Mn4CoAl5(110) slab (#123), 5.8 Å slab; HSE06; magnetic moment per atom 1.66 μ_B/atom
CaCo2Sb2 (I4/mmm), (101) surface, 11.8 Å film; PBEsol (remark: doubtful); magnetic moment per atom 0.07 μ_B/atom
CoPd (R-3m); LDA; magnetic moment per atom 1.01 μ_B/atom; vs measured: CoPd (Fm-3m): saturation moment per atom 1.16 μB (extrapolated to 0 K and infinite field, magnetic induction)
Cs2NaMnH6(11-20) slab (#164), 12.4 Å slab; optB86b-vdW; magnetic moment per atom 0.20 μ_B/atom
RbGdO2 (R-3m), (11-20) surface, 3.5 Å film; HISS; magnetic moment per atom 1.75 μ_B/atom
VNi8 (#139); r2SCAN; magnetic moment per atom 0.31 μ_B/atom
UIr2Ge2 (#129); PBEsol (remark: not the ground state); magnetic moment per atom 0.29 μ_B/atom
Fe2GaB2 (Cmmm); r2SCAN; magnetic moment per atom 0.61 μ_B/atom
CoCrAs2 (Pmn21), (100) surface, 6.9 Å film; HSE06; magnetic moment per atom 1.01 μ_B/atom
PuOs2Si2 (I4/mmm), (100) surface, 6.1 Å film; PBEsol+SOC; magnetic moment per atom 0.97 μ_B/atom
MgVCo2(110) slab (#123), 8.1 Å slab; PBEsol; magnetic moment per atom 0.02 μ_B/atom
Li2MnBr2Cl2 (Pmm2); r2SCAN; magnetic moment per atom 0.71 μ_B/atom
TiIr2RhAl4 (R-3m), (11-20) surface, 8.5 Å film; r2SCAN (remark: not the ground state); magnetic moment per atom 0.03 μ_B/atom
Fe2Co2Ni(11-20) slab (#160), 6.2 Å slab; HSE06; magnetic moment per atom 2.21 μ_B/atom
CsCeS2 (#166); rMS-RPBEl; magnetic moment per atom 0.25 μ_B/atom
ZrMnRh2(110) slab (#225), 4.4 Å slab; r2SCAN; magnetic moment per atom 1.15 μ_B/atom
Mo2C, slab model of the (11-20) surface, ~10 Å thick, outermost Mo replaced by Cr; PBEsol; magnetic moment per atom 0.35 μ_B/atom
Tl2MnGeCl6 (#148); HISS (remark: not the ground state); magnetic moment per atom 0.50 μ_B/atom
LiIrF6(10-10) slab (#148), 4.5 Å slab; PBEsol; magnetic moment per atom 0.25 μ_B/atom
Hf4Fe(100) slab (#87), 3.8 Å slab; HISS; magnetic moment per atom 0.29 μ_B/atom
Co5Pt4, slab model of the (110) surface, ~11 Å thick ({100} of the parent cubic lattice); r2SCAN; magnetic moment per atom 1.29 μ_B/atom
SrCuCo2F8 (Cmmm), (010) surface, 10.8 Å film; HISS; magnetic moment per atom 0.58 μ_B/atom
Mn2RuSn (#216); HSE06; magnetic moment per atom 2.00 μ_B/atom
Rb3NiO2 (P42/mnm), (100) surface, 12.5 Å film; HSE06; magnetic moment per atom 0.17 μ_B/atom
FePt2Ni, (100) film, about 9 Å thick, with Co for the outermost Fe; r2SCAN; magnetic moment per atom 1.10 μ_B/atom
CoPt8 (I4/mmm); r2SCAN; magnetic moment per atom 0.44 μ_B/atom
RbMnP (#129); PBEsol; magnetic moment per atom 0.56 μ_B/atom
CaVO3, slab model of the (100) surface, roughly 8 angstroms thick; r2SCAN; magnetic moment per atom 0.20 μ_B/atom
SrPuO4 (#166); HSE06; magnetic moment per atom 0.33 μ_B/atom
Ti2IrO5 (#12); vdW-DF2; magnetic moment per atom 0.12 μ_B/atom
L12 Fe3Ni; r2SCAN; magnetic moment per atom 2.17 μ_B/atom
Cs2MnCl6 (Fm-3m), (110) surface, 10.7 Å film; PBEsol; magnetic moment per atom 0.33 μ_B/atom